Compound; Symmetry; System; Method; Remark; Defect formation energy [eV]
Fe2Pd7; Fmmm, No. 69; neutral vacancy on the Pd sublattice (VPd) (next to 4 Fe and 8 Pd), 27-atom simulation cell, Fe-rich chemical potentials; r2SCAN; -; 1.08
SrCaAuAl; Amm2, No. 38; neutral vacancy on the Ca sublattice (VCa), 24-atom simulation cell, with respect to the elemental phases; r2SCAN; -; 1.82
OsSi; Pm-3m; neutral Os vacancy, 32-atom cell, Si-rich; TPSS; -; 1.40
In4Ga3As4Sb3; Cm, No. 8; neutral vacancy on the Sb sublattice (VSb) (site 2 of 3), 42-atom simulation cell, with respect to the elemental phases; LDA; doubtful: it includes the strain energy of another functional's geometry; 1.65
TiTcPtAl; F-43m, No. 216; neutral vacancy on the Pt sublattice (VPt), 32-atom simulation cell, with respect to the elemental phases; WC; doubtful: it includes the strain energy of another functional's geometry; 4.40
Ga3SiCN3; Pm, No. 6; neutral vacancy on the C sublattice (VC), 32-atom simulation cell, with respect to the elemental phases; HSE06; -; 4.80
Sc4CNSe2; P2/m; neutral Sc vacancy (next to 2 C and 1 N), 32-atom cell, from the pure elements; PET-OMAD-S (machine-learned potential); -; 4.35
Pb7SnSe8; P-1, No. 2; neutral vacancy on the Pb sublattice (VPb) (site 3 of 4), 32-atom simulation cell, with respect to the elemental phases; r2SCAN+SOC; doubtful: it includes the strain energy of another functional's geometry; 1.21
orthorhombic perovskite caesium lead chloride; -; neutral vacancy on the Cl sublattice (VCl) (site 2 of 2), 40-atom simulation cell, with respect to the elemental phases; PET-MAD-S 1.6+D3(BJ) (machine-learned potential); -; 3.69
Cr3Si-type Nb3Sb; -; neutral vacancy on the Sb sublattice (VSb), 32-atom simulation cell, Sb-rich chemical potentials; r2SCAN; -; 5.64
Pb5SnS5Te; Cm, No. 8; neutral vacancy on the Pb sublattice (VPb) (site 1 of 5), 36-atom simulation cell, with respect to the elemental phases; rVV10; -; 2.14
Ba7Al10; R-3m, No. 166; neutral vacancy on the Al sublattice (VAl) (site 2 of 3), 34-atom simulation cell, Ba-rich chemical potentials; r2SCAN; -; 1.07
RuCo3CuAl3; P4mm, No. 99; neutral vacancy on the Al sublattice (VAl) (next to 9 Al, 1 Co and 4 Ru), 32-atom simulation cell, with respect to the elemental phases; SOGGA; doubtful: it includes the strain energy of another functional's geometry; 3.02
HfCoAl5; P4/mmm; neutral Al-on-Hf antisite, 28-atom cell, from the pure elements; WC; doubtful: it includes the strain energy of another functional's geometry; 2.18
Ba2Mg3AlGe4; P-4m2, No. 115; neutral vacancy on the Ba sublattice (VBa), 30-atom simulation cell, with respect to the elemental phases; MACE-MPA-0 (machine-learned potential); -; 2.32
Pt7Ni5; P2/m, No. 10; neutral vacancy on the Ni sublattice (VNi) (next to 5 Ni and 7 Pt), 24-atom simulation cell, Pt-rich chemical potentials; HSE06; doubtful: it includes the strain energy of another functional's geometry; 1.14